DFT results

W4S3Se5 (Cm), 55% unlike-species pairs, Cm ordering by r2SCAN+D3(BJ) → ΔE relative to the Cm ordered structure (50% unlike pairs) -0.537 meV per atom
Nb3AsP2 (Cm), Cm order with 25% unlike pairs by PET-OMAD-S (machine-learned potential) → ΔE relative to the Cm ordered structure (50% unlike pairs) -1.823 meV per atom